First-principles data

* interstitial O in non-crystalline In-Zn oxide of metal ratio In:Zn = 5:1, charge -2, as an oxide ion, with O bonded to In at 2.07 Å, In at 2.18 Å, In at 2.20 Å: DFT (r2SCAN) (remark: a learned potential made the glass) harmonic wavenumber of the highest localised defect vibration (host immobilised) 519 cm^-1, Bader partial charge on that oxygen -1.29 e
* amorphous In-Ga-O with In:Ga = 3:1, O atom (bonded to 3 In and 1 Ga; 2.60 Å from the defect) at an O vacancy holding one H (charge -1; as H on metal; the missing O was bonded to 4 In; nearest metals In at 2.0 Å, In at 2.3 Å, In at 2.3 Å, In at 2.3 Å and In at 3.6 Å): LAK on r2SCAN geometries (remark: such values missed their lab check; a learned potential made the glass; it may ionize in a larger cell; metals trap two of the electrons, and in HSE06 such forms are almost never as stable as charge +1) C_Q(¹⁷O) 1.93 MHz